Task: estimate the r²SCAN+rVV10 with HSE06 band edges result for V_Se in rhombohedral ZnMg4Se5 [R3m] (position 3a, x/a = 0, y/b = 0, z/c = 0.75).
Answer: transition level above valence band (+2/0) 1.54 eV and transition level below conduction band (+2/0) 1.51 eV

Task: estimate the r2SCAN result for the (10-14) surface of NASICON-type AgTi2P3O12 (top layer O, then TiO, from the bulk band edges).
Answer: ionization energy 6.77 eV

Q: What does r²SCAN+rVV10 give for the (011) surface of triclinic C2H8Br3CuNO [P-1] (top layer 2 H, then 2 H and C)?
A: The tensile surface stress averaged over directions is 0.2 N/m.

Task: estimate the r²SCAN+rVV10 result for a dilute Mn solute in zinc-blende HgSe [F-43m] (remark: it replaces Hg).
Answer: heat of solution at saturation 0.15 eV, change of volume -9.1 Å³ per solute atom and solute moment 4.3 μB

Task: estimate the r²SCAN with HSE06 band edges result for Li_Sr in trigonal Sr2BaO3 [P-3m1] (remark: further charges may be stable).
Answer: transition level above valence band (0/-1) 1.00 eV and transition level below conduction band (0/-1) 3.16 eV

Task: estimate the r2SCAN result for the (011) surface of orthorhombic Ti2HfN2 [Immm] (top layer Ti, then N).
Answer: tensile surface stress averaged over directions 2.8 N/m

Q: What does r²SCAN+rVV10 with HSE06 band edges give for V_Si in orthorhombic SiAs2 (4h site at (0.19, 0.76, 0.5)) (remark: further charges may be stable)?
A: The transition level above valence band (0/-1) is 0.30 eV, the transition level below conduction band (0/-1) is 1.20 eV, the transition level above valence band (-1/-2) is 0.96 eV and the transition level below conduction band (-1/-2) is 0.54 eV.

Task: estimate the r²SCAN+rVV10 result for orthorhombic CuAsTe2 [Pnma].
Answer: exfoliation energy 35.5 meV/Å², exfoliation energy 121 meV/atom, layer states at Fermi level 0.15 per eV per atom, layer band overlap 0.03 eV and layer work function 4.61 eV